Calculated properties

DFT (r2SCAN) predicts that Cs₂LaBiTe₄ (space group P2/m) (remark: without LO-TO splitting) has an ω_max(Γ) of 137 cm-1.
DFT (PBEsol) gives Na7LiTe4 (space group P-43m) an average electron effective mass of 0.21 m_0.
DFT (PBEsol) gives LaY₃Te₄F₄ (space group P2/m) a compression modulus of 59 GPa.
DFT (r2SCAN) predicts that In₂MnHgF₆ (space group Fm3̄m) has an average electron effective mass of 1.27 m_0.
hybrid DFT (HSE06) gives Ca₄PdPtAu₂P₄ (space group Imm2) a compression modulus of 83 GPa.
DFT (LDA) predicts that zinc-blende AlAs (space group F-43m) (+1.5% biaxial strain in the (110) plane, other dimensions held) has a strain energy per atom of 5.488 meV/atom and an average in-plane stress (tensile positive) of 2.568 GPa.
DFT (LDA) gives CaAlAsO (space group P63mc) a V/N of 17.8 Å3/atom.
r2SCAN+D3(BJ) gives Bi₂Sb₂SeSTe₄ (space group P2/m) a theoretical lowest direct bandgap of 0.363 eV.
DFT (PBEsol) gives indium monoxide (space group I4/mmm) a theoretical bandgap of 0.53 eV.
DFT (PBEsol) gives K2Li2ZrTe4 (space group C222) an average electron effective mass of 0.96 m_0.
LC-ωPBE predicts that AlBP₂ (space group P3m1) (under an applied pressure of 10 GPa) has a theoretical lowest direct bandgap of 7.277 eV.
optB88-vdW gives InSb₃STeSe₄ (space group Cm) an average electron effective mass of 0.30 m_0.